HSE06 run on Mg5In2Sn2, (001) film, about 12 Å thick (on the ordered crystal's own axes), with Ga for the outermost In finished: work function Φ = 3.74 eV
r²SCAN run on Y2ZnIn [Fm-3m], (1 1 0) face, slab thickness = 10.3 Å finished: work function Φ = 3.71 eV
PBEsol run on WAs [I41md], (110) surface, 4.7 Å film finished: work function Φ = 4.76 eV
LDA run on Ir4Co, (0001) film, about 11 Å thick ({111} on the underlying cubic axes) finished: work function Φ = 5.83 eV
r²SCAN run on lithium platinate [C2/m], (0 1 0) face, slab thickness = 9.0 Å finished: work function Φ = 5.30 eV
r²SCAN run on BaRu2O6 [Pbam], (1 0 0) face, slab thickness = 9.0 Å finished: work function Φ = 4.85 eV
r²SCAN run on Pd5In2Ge [Pbam], (1 0 0) face, slab thickness = 11.2 Å finished: work function Φ = 4.42 eV
r²SCAN run on Ta7Ir6 [R-3m], (10-11) face, slab thickness = 13.4 Å finished: work function Φ = 4.54 eV
PBEsol run on Fe3Pt2Pd, (101) thin film, t_film ≈ 10 Å, surface ∥ parent {301}_tet, Ag replacing the outermost Pt finished: work function Φ = 4.47 eV
r2SCAN+D3(BJ)-ATM run on Sc4ZrAg5 [P4/mmm], (1 1 0) face, slab thickness = 7.1 Å finished: work function Φ = 3.62 eV
mBEEF run on Mg2Ga2Al3 [C2/m], (1 0 0) face, slab thickness = 4.7 Å finished: work function Φ = 4.24 eV
PBEsol run on Pt2Te [P63/mmc], (0001) face, slab thickness = 13.0 Å finished: work function Φ = 5.06 eV
HSE06 run on Ni6Cu3Sn2Sb [P-3m1], (10-10) face, slab thickness = 10.8 Å finished: work function Φ = 4.62 eV
rev-vdW-DF2 run on AlBiS2 [P2/c], (0 0 1) face, slab thickness = 11.8 Å (remark: doubtful) finished: work function Φ = 4.61 eV
PBEsol run on Hf6Fe5Ni [Immm], (0 0 1) face, slab thickness = 13.2 Å finished: work function Φ = 4.29 eV
r²SCAN run on ZrTi3C2S2 [P3m1], (11-20) face, slab thickness = 4.8 Å finished: work function Φ = 3.73 eV